According to r²SCAN+rVV10 with HSE06 band edges, the ZrSiO4(101)/Ga(010) interface has an n-type Schottky barrier of 2.52 eV.

At the r²SCAN+rVV10 with HSE06 band edges level, the pyrite CoS2(100)/monoclinic InGa3N4(010) [wurtzite (11-20)] contact (remark: this method failed a lab check: a barrier's change between two metals on one substrate) shows an n-type Schottky barrier of 0.51 eV and a p-type Schottky barrier of 1.68 eV.

At the r²SCAN with HSE06 band edges level, a LaB6 contact on InAlAs2(110) (remark: this method failed its lab check) shows an n-type Schottky barrier of 0.82 eV and a p-type Schottky barrier of 0.54 eV.

According to r²SCAN with HSE06 band edges, a ScZn contact on AlN(10-10) (remark: this method failed its lab check) has an n-type Schottky barrier of 2.42 eV and a p-type Schottky barrier of 3.19 eV.

According to r²SCAN+rVV10 with HSE06 band edges, monolayer WSi2N4 on Zr(10-10) (remark: the sheet didn't stay whole; this method failed a lab check: a barrier's change between two contacts, against spectra) has an n-type Schottky barrier of 0.369 eV and a p-type Schottky barrier of 2.325 eV.

At the r²SCAN+rVV10 with HSE06 band edges level, the Fe2P-type Pd2Si(0001)/cubic Cs2TeBr6(111) contact (remark: this method failed a lab check: a barrier's change between two metals on one substrate) shows an n-type Schottky barrier of 0.20 eV and a p-type Schottky barrier of 2.24 eV.

According to r²SCAN with HSE06 band edges, an Er3Si5 contact on Si(111) (remark: this method failed its lab check; 4f levels left out) has an n-type Schottky barrier of 0.16 eV and a p-type Schottky barrier of 0.96 eV.

According to r²SCAN+rVV10 with HSE06 band edges, Fm-3m ThSe(100) on P213 RuSi(100) (remark: this method failed a lab check: a barrier's change between two metals on one substrate) has an n-type Schottky barrier of 0.42 eV and a p-type Schottky barrier of 0.28 eV.

At the HSE06 level, Bi_Si substitutional impurity at the NiSi(100)∥Si(111) interface (1.3·10¹⁴ at./cm²) (remark: an idealized interface; the same calculation in r2SCAN failed its lab check) shows an electron injection barrier at the contact of 0.44 eV and a barrier height for hole injection from the contact of 0.71 eV.

According to r²SCAN with HSE06 band edges, a TaPt2 contact on GaN(10-10) (remark: this method failed its lab check) has an n-type Schottky barrier of 1.09 eV and a p-type Schottky barrier of 2.07 eV.

At the r²SCAN+rVV10 with HSE06 band edges level, single-layer GaS supported on Sn(100) (remark: this method failed a lab check: a barrier's change between two contacts, against spectra) shows an n-type Schottky barrier of 0.674 eV and a p-type Schottky barrier of 2.60 eV.

According to r²SCAN with HSE06 band edges, a ZrCr2 contact on H-terminated diamond(111) (remark: this method failed its lab check) has an n-type Schottky barrier of 3.55 eV and a p-type Schottky barrier of 1.75 eV.

According to r²SCAN+rVV10 with HSE06 band edges, the CaO(110)/Pt(001) interface has an n-type Schottky barrier of 2.68 eV.

According to r²SCAN+rVV10 with HSE06 band edges, the β-gallia-structured Ga2O3(100)/Rh(001) interface has an n-type Schottky barrier of 0.65 eV.

According to r²SCAN+rVV10 with HSE06 band edges, the BaO-terminated BaTiO3(001)/Pd(001) interface (remark: the interface didn't stay intact) has an n-type Schottky barrier of 1.79 eV.

At the r²SCAN with HSE06 band edges level, HfPd3 on Ga2AsP(110) (remark: this method failed its lab check) shows an n-type Schottky barrier of 1.03 eV and a p-type Schottky barrier of 0.77 eV.

At the r²SCAN+rVV10 with HSE06 band edges level, the hexagonal Re(10-11)/tetragonal ZnSiAs2(110) contact (remark: this method failed a lab check: a barrier's change between two metals on one substrate) shows an n-type Schottky barrier of 0.83 eV and a p-type Schottky barrier of 0.86 eV.

According to r²SCAN with HSE06 band edges, a VCoSi contact on ZnO(0001) (remark: this method failed its lab check) has an n-type Schottky barrier of -0.33 eV and a p-type Schottky barrier of 2.83 eV.

According to r²SCAN+rVV10 with HSE06 band edges, I4/mmm TaNi2(110) on Cmc21 HfGeTe4(010) (remark: this method failed a lab check: a barrier's change between two metals on one substrate) has an n-type Schottky barrier of 0.33 eV and a p-type Schottky barrier of 0.33 eV.

According to r²SCAN with HSE06 band edges, Sc5Si3 on Ge(110) has an n-type Schottky barrier of 0.43 eV and a p-type Schottky barrier of 0.22 eV.

At the r²SCAN+rVV10 with HSE06 band edges level, the cubic ScPt3(100)/wurtzite-stannite Cu2CdSiS4(010) contact (remark: this method failed a lab check: a barrier's change between two metals on one substrate) shows an n-type Schottky barrier of 0.53 eV and a p-type Schottky barrier of 1.82 eV.

According to r²SCAN with hybrid band edges, amorphous Hf0.9Zr0.1O2 on 4H-SiC (remark: a learned potential made the glass; this method failed a lab check: barrier for electrons) has a CBO (insulator − the semiconductor) of 0.935 eV.

According to r²SCAN+rVV10 with HSE06 band edges, the cubic ScSe(100)/A-Nd2O3(0001) contact (remark: this method failed a lab check: a barrier's change between two metals on one substrate; 4f levels left out) has an n-type Schottky barrier of 1.14 eV and a p-type Schottky barrier of 4.13 eV.

At the r²SCAN+rVV10 with HSE06 band edges level, I41/amd Mo2N(001) on P-3m1 Mg3Sb2(10-11) (remark: this method failed a lab check: a barrier's change between two metals on one substrate) shows an n-type Schottky barrier of -0.02 eV and a p-type Schottky barrier of 0.53 eV.